formula, space group, case, theory, remark, result
Fe2CoMn, P4/mmm, -, DFT (PBEsol), -, theoretical density 8.649 g cm⁻³; mean nearest-neighbor separation 2.412 Å; lattice parameter a 2.769 Å; c-axis lattice parameter 5.647 Å; average of the 14 shortest interatomic distances from the Mn site 2.572 Å
In2SeS, "R3m, no. 160", -, PBEsol+D3(BJ), -, CBM effective mass 0.09 m₀
Mo3ReS8, "Imm2, no. 44", -, rSCAN, -, density of states within about 0.4 eV of the Fermi energy 0.228 states/eV per atom
Nb4TiCN4, "R3m, no. 160", at 5 GPa, DFT (r2SCAN), -, change in cell volume -1.556 %
GeSi15, "Amm2, no. 38", +0.5% biaxial strain in the (010) plane, PBE0@PBE, -, "computed direct gap Eg,dir 1.870 eV"
CuAlGeSe4, "I-4, no. 82", +1% biaxial strain in the (100) plane, vdW-DF-C09, doubtful, CBM effective mass 0.16 m₀
InAlN2, "P3m1, no. 156", -1% biaxial strain in the (11-20) plane, DFT (PBEsol), -, lattice parameter a 3.289 Å; c-axis lattice parameter 5.394 Å; theoretical density 5.529 g cm⁻³; mean nearest-neighbor separation 1.943 Å; minimum first-shell coordination distance d_min of N 1.857 Å; longest N bond length in the first coordination shell 2.163 Å
IrCuAl2, P4/mmm, -2% biaxial strain in the (100) plane, DFT (PBE), -, volume 13 Å³/atom